Simulation summary

Within r2SCAN, V_O + 2H near the Al<sub>2</sub>O<sub>3</sub>/4H-SiC(0001) interface (d = 0.8 Å into a-Al<sub>2</sub>O<sub>3</sub> from interface 1, 4H-SiC(0001) Si face / a-Al<sub>2</sub>O<sub>3</sub>) (remark: one site in one model; includes a wider rearrangement of the stack; involves a charge that breaks a bond of the interface's own; not checked against measurements) is found to have a binding energy (positive if bound) relative to 2 separate atoms of interstitial H 4.6 Å into the amorphous Al2O3 (Fermi level at mid-gap of 4H-SiC) of -2.48 eV and a binding energy (positive if bound) relative to 2 separate atoms of interstitial H 4.6 Å into the amorphous Al2O3 (Fermi level at the CBM of 4H-SiC) of -5.21 eV.